Computed values

Task: estimate the PW91 result for a neutral H interstitial in W2GeSi3 in Cmmm (24-atom cell).
Answer: density of states N(E) averaged over approximately EF ± 0.4 eV 0.170 states/eV per atom

Q: What does r²SCAN give for the point defect S_P (next to 6 Os and 3 Zr) in ZrOsP in P31m, No. 157 (site fraction 1/9) (remark: doubtful: the average over energy may be far from the value at the Fermi level itself, and can even change the other way)?
A: The density of states N(E) averaged over approximately EF ± 0.4 eV is 0.436 states/eV per atom.

Task: estimate the PBE+SOC result for Cd substituting for In in Au3In in Pmmn (25% Cd).
Answer: density of states N(E) averaged over approximately EF ± 0.4 eV 0.319 states/eV per atom

Q: What does PBE give for the point defect Cr_W in W2MoSi6 in Fmmm, No. 69 (site fraction 1/6)?
A: The density of states N(E) averaged over approximately EF ± 0.4 eV is 0.145 states/eV per atom.

Task: estimate the PBE+D3(BJ) result for Pt4Se4Te3S in P3m1.
Answer: density of states N(E) averaged over approximately EF ± 0.4 eV 0.312 states/eV per atom and mixing energy relative to PtSeTe and PtSeS in the P3m1 structure 14.66 meV/atom

Q: What does LDA give for the point defect Cl_P in LiFeP in P4/nmm, No. 129 (site fraction 1/8)?
A: The density of states N(E) averaged over approximately EF ± 0.4 eV is 0.419 states/eV per atom.

Task: estimate the LDA result for CoCuAl in F-43m, No. 216.
Answer: density of states N(E) averaged over approximately EF ± 0.4 eV 0.952 states/eV per atom

Task: estimate the PBE result for the neutral point defect Sn_S (site 1 of 3) in TaSn2S6 in P-3m1, No. 164 (36-atom supercell).
Answer: density of states N(E) averaged over approximately EF ± 0.4 eV 0.283 states/eV per atom

Task: estimate the PBEsol result for B substituting for C in Si2CGe in Pmn21 (12.5% B).
Answer: density of states N(E) averaged over approximately EF ± 0.4 eV 0.101 states/eV per atom

Task: estimate the LDA result for Hf2MnAs2 in Cm, No. 8.
Answer: density of states N(E) averaged over approximately EF ± 0.4 eV 0.630 states/eV per atom, spin polarisation of the electronic states near the Fermi level 2.73 % and largest local magnetic moment (spin contribution) 2.392 μ_B

Q: What does PBEsol give for HfTi2NiSi4 in Pm, No. 6?
A: The density of states N(E) averaged over approximately EF ± 0.4 eV is 0.557 states/eV per atom and the mixing energy relative to Ti3NiSi4 and Hf3NiSi4 in the Pm structure is 35.93 meV/atom.

Q: What does revPBE give for ZrTi3Si8 in Cm, No. 8?
A: The density of states N(E) averaged over approximately EF ± 0.4 eV is 0.278 states/eV per atom.

Task: estimate the PBEsol result for RuNiAl4 in R-3m, No. 166.
Answer: density of states N(E) averaged over approximately EF ± 0.4 eV 0.492 states/eV per atom

Task: estimate the PBE result for Si4Ge3C in Pm.
Answer: density of states N(E) averaged over approximately EF ± 0.4 eV 0.146 states/eV per atom and mixing energy relative to SiGe and SiC in the Ama2 structure 94.89 meV/atom

Q: What does r²SCAN give for Bi2RuFeO6 in R3 (remark: not the ground state)?
A: The density of states N(E) averaged over approximately EF ± 0.4 eV is 0.347 states/eV per atom, the spin polarisation of the electronic states near the Fermi level is -93.07 % and the largest local magnetic moment (spin contribution) is 3.714 μ_B.

Task: estimate the PBEsol result for the neutral point defect v_Se in Cd4Se3S in Pm-3m, No. 221 (32-atom supercell) (remark: doubtful: the average over energy may be far from the value at the Fermi level itself, and can even change the other way).
Answer: density of states N(E) averaged over approximately EF ± 0.4 eV 0.117 states/eV per atom

Q: What does PBEsol give for Fe3Co2Ni in P4/mmm, No. 123?
A: The density of states N(E) averaged over approximately EF ± 0.4 eV is 0.962 states/eV per atom, the spin polarisation of the electronic states near the Fermi level is -68.41 % and the largest local magnetic moment (spin contribution) is 2.752 μ_B.

Q: What does GFN1-xTB (tight binding) give for a neutral C interstitial in Si7C in P-43m (32-atom cell)?
A: The density of states N(E) averaged over approximately EF ± 0.4 eV is 0.161 states/eV per atom.

Q: What does r²SCAN give for the point defect B_Si (site 2 of 6) in C2Si3 in Cm, No. 8 (8.33% B-doped)?
A: The density of states N(E) averaged over approximately EF ± 0.4 eV is 0.029 states/eV per atom.

Q: What does r²SCAN give for In substituting for Ti (site 2 of 2) in NbTi3O8 in Cmmm (1 in 6)?
A: The density of states N(E) averaged over approximately EF ± 0.4 eV is 0.399 states/eV per atom.

Task: estimate the PBE+D3(BJ) result for Pt2SSe3 in P3m1.
Answer: density of states N(E) averaged over approximately EF ± 0.4 eV 0.227 states/eV per atom

Q: What does PBE give for Zr3SnGeC3 in R3m, No. 160?
A: The density of states N(E) averaged over approximately EF ± 0.4 eV is 0.286 states/eV per atom.

Q: What does PBEsol give for MgCrPCl in Pmm2, No. 25?
A: The density of states N(E) averaged over approximately EF ± 0.4 eV is 0.372 states/eV per atom, the spin polarisation of the electronic states near the Fermi level is 98.82 % and the largest local magnetic moment (spin contribution) is 3.524 μ_B.

Q: What does r²SCAN give for the point defect Ta_Ti in rock-salt TiC (site fraction 1/16)?
A: The density of states N(E) averaged over approximately EF ± 0.4 eV is 0.149 states/eV per atom.